Formula  Theory  Reactant Hf-N distance to the leaving group [Å]  Total Wiberg-Mayer bond order to the leaving ligand  Relaxed bond stiffness (inverse compliance) of the bond being cleaved [N/m]  q_Bader(leaving ligand) in the reactant [e]  Bond snapping energy (electronic, unrelaxed fragments) [kJ mol⁻¹]
gas-phase reaction HfH(NMe2)3 → HfH(NMe2)2 + NMe2  PBE0-D3(BJ)  2.016  1.02  316  -0.58  427
gas-phase reaction HfCp2(NMe2)2 → HfCp2(NMe2) + NMe2  PBE0-D3(BJ)  2.074  0.92  253  -0.60  355